First-principles data

compound	space group	theory	result
C5H6ClN3	P21/c	r2SCAN with spin–orbit coupling	valence spin splitting 0.00 meV; valence spin splitting coefficient α 0.00 eV Å; conduction spin splitting 0.00 meV; conduction spin splitting coefficient α 0.00 eV Å
trigonal PbAlIO6	P312, trigonal	r2SCAN with spin–orbit coupling	valence spin splitting 2 meV; conduction spin splitting 15 meV; conduction spin splitting coefficient α 0.30 eV Å
C2H6ONCl	P21/m	r2SCAN with spin–orbit coupling	valence spin splitting 0.00 meV; valence spin splitting coefficient α 0.00 eV Å; conduction spin splitting 0.00 meV; conduction spin splitting coefficient α 0.00 eV Å
orthorhombic Cu3NbTe2Se2	Cmm2, orthorhombic	r2SCAN with spin–orbit coupling	valence spin splitting 6 meV; valence spin splitting coefficient α 0.22 eV Å; conduction spin splitting 0.00 meV; conduction spin splitting coefficient α 0.09 eV Å